Task: estimate the DFT (r2SCAN) result for rhombohedral Zr2Hf2SrLi6N8 (R-3m).
Answer: magnetization M 0.00 μ_B/atom

Q: What does r2SCAN+rVV10 give for trigonal CdLaAsSe (P3m1)?
A: The magnetization M is 0.00 μ_B/atom.